First-principles data

tetragonal ZrTi2Ga4 (I4/mmm, #139), DFT-r2SCAN optimised crystal structure / DFT-PBEsol / (ρ₀λ)_a, constant mean free path: 17.7 ×10⁻¹⁶ Ω m² / ρ₀λ product along c (constant mean free path approximation): 8.77 ×10⁻¹⁶ Ω m² / ρλ (constant λ, from direction-averaged σ): 13.2 ×10⁻¹⁶ Ω m²
CaZn2Al2 (I4/mmm) / RPBE (remark: not checked against measurements) / (ρ₀λ)_a, constant mean free path: 11.6 ×10⁻¹⁶ Ω m² / ρ₀λ product along c (constant mean free path approximation): 12.9 ×10⁻¹⁶ Ω m² / product of bulk resistivity and electron mean free path, averaged over current directions, with constant mean free path: 12.0 ×10⁻¹⁶ Ω m²
monoclinic Mg3Co2Ga7 (C2/c, #15), r2SCAN-optimized geometry with lattice parameters a < c < b / DFT-r2SCAN / ρλ (constant λ, from direction-averaged σ): 20.7 ×10⁻¹⁶ Ω m²
tetragonal LaRh2Si2 (I4/mmm, #139), DFT-r2SCAN optimised crystal structure / r2SCAN+SOC / (ρ₀λ)_a, constant mean free path: 20.0 ×10⁻¹⁶ Ω m² / ρ₀λ product along c (constant mean free path approximation): 11.2 ×10⁻¹⁶ Ω m² / ρλ (constant λ, from direction-averaged σ): 15.8 ×10⁻¹⁶ Ω m²
tetragonal LuPt2Si2 (I4/mmm, #139) / DFT-r2SCAN (remark: not checked against measurements; the lattice has imaginary phonons at 295 K in one or more functionals) / (ρ₀λ)_a, constant mean free path: 12.7 ×10⁻¹⁶ Ω m² / ρ₀λ product along c (constant mean free path approximation): 9.21 ×10⁻¹⁶ Ω m² / product of bulk resistivity and electron mean free path, averaged over current directions, with constant mean free path: 11.2 ×10⁻¹⁶ Ω m²
hexagonal TaSi2 / DFT-HSE06 (remark: not checked against measurements) / (ρ₀λ)_a, constant mean free path: 19.2 ×10⁻¹⁶ Ω m² / ρ₀λ product along c (constant mean free path approximation): 20.7 ×10⁻¹⁶ Ω m² / product of bulk resistivity and electron mean free path, averaged over current directions, with constant mean free path: 19.7 ×10⁻¹⁶ Ω m²
cubic KB6 (Pm-3m, #221), DFT-r2SCAN optimised crystal structure / LAK / ρ₀λ product (constant mean free path approximation): 17.6 ×10⁻¹⁶ Ω m²
hexagonal ScRu2 (P6_3/mmc, #194) / DFT-HSE06 (remark: not checked against measurements; this method has a lower state, which isn't used) / (ρ₀λ)_a, constant mean free path: 15.7 ×10⁻¹⁶ Ω m² / ρ₀λ product along c (constant mean free path approximation): 6.90 ×10⁻¹⁶ Ω m² / product of bulk resistivity and electron mean free path, averaged over current directions, with constant mean free path: 11.0 ×10⁻¹⁶ Ω m²